DFT results

DFT-r2SCAN gives MoRh2Zr3 (space group P4/mmm) an E_form of -0.6 eV per atom.